formula, system, theory, remark, result
Ru(CH2CHCHCH2)* → Ru(CH2CHCHCH)* + H* on Ru(0001) precovered with 11.8 O/nm², lateral cell area: 1.02 nm², RPBE//rev-vdW-DF2, "the barrier may be too high, as the path starts above the reactants' lowest state", Ea from the adsorbed reactant 1.48 eV; activation barrier for the back reaction starting from separately adsorbed products 0.65 eV
dissociation of adsorbed C2H4 into adsorbed CH2CH and H on Mo(110), -, r²SCAN+rVV10//rev-vdW-DF2, the same calculation in rev-vdW-DF2 missed its lab check, Ea from the adsorbed reactant 0.47 eV; transition-state energy relative to the gas-phase reactant -1.57 eV
reaction Zn(C2H5)(hfac)* → Zn(hfac)* + C2H5* on Ir(111), hfac: hexafluoroacetylacetonate, RPBE//rev-vdW-DF2, "the reactant is unbound in this method, so this means little", Ea from the adsorbed reactant 0.12 eV
the reaction CH2C(CH)O* → CH2C(C)O* + H* on Rh(111), -, RPBE//rev-vdW-DF2, -, Ea from the adsorbed reactant 0.23 eV
reaction Ti(N(CH3)2)3(Cp)* → Ti(cyclo[CCHCHCHCH])(N(CH3)2)3* + H* on Si-terminated C49-TiSi2(021) (axes a < c < b), -, r²SCAN+rVV10//rev-vdW-DF2, the same calculation in rev-vdW-DF2 missed its lab check, Ea from the adsorbed reactant 0.76 eV; transition-state energy relative to the gas-phase reactant -0.64 eV
reaction Ta((CH3)3CN)(N(CH3)2)(NH2)* → Ta((CH3)3CN)(NH2)* + N(CH3)2* on N-terminated ε-TaN(10-11), -, RPBE//rev-vdW-DF2, -, Ea from the adsorbed reactant 1.08 eV
"loss of one O atom from adsorbed MoO2I to the surface, forming MoOI* and O*, on Si-terminated MoSi2(112) in the tetragonal phase", -, optB88-vdW//rev-vdW-DF2, "the same calculation in rev-vdW-DF2 missed its lab check; the surface itself rearranges; only an estimate, as no saddle converged", Ea from the adsorbed reactant 0.63 eV
elementary step Cu(CH3CH(CH3)NC(CH3)NC(CH3)CH3)(ads) → Cu(ads) + CH3CH(CH3)NC(CH3)NC(CH3)CH3(ads) on the Cu(111) surface, -, rev-vdW-DF2, this method missed its lab check, Ea from the adsorbed reactant 1.14 eV
CH3OH* → CH3O* + H* on Ni/Si-terminated NiSi(111), -, rev-vdW-DF2, this method missed its lab check, Ea from the adsorbed reactant 0.27 eV; transition-state energy relative to the gas-phase reactant -0.58 eV
reaction Si2* → 2 Si* on Si-terminated TaSi2(10-12), -, RPBE//rev-vdW-DF2, the surface itself rearranges; the saddle has no imaginary mode on a rigid slab, Ea from the adsorbed reactant 0.76 eV